PBE predicts that the (100) surface of Cu1 La1 O1 S1 in P4/nmm (6.0 Å slab) has a conduction band minimum below the vacuum level of 2.75 eV.

LDA predicts that the (001) surface of Ni1 Pd3 in C2/c (6.6 Å slab) has a magnetic moment of 0.47 μ_B/atom.